InScY2N4 in Pmmm, [100]–[010] shear strain: +6.75% by DFT-PBE → mean distance to the nearest neighbour 2.357 Å, shortest distance from In to its first shell of neighbours 2.379 Å, longest distance from In to its first shell of neighbours 2.472 Å
Ni2PtFe in Pmma, +3% equibiaxial strain in (100), other strain components zero by DFT-PBEsol → mean distance to the nearest neighbour 2.525 Å, shortest distance from Pt to its first shell of neighbours 2.618 Å, longest distance from Pt to its first shell of neighbours 2.669 Å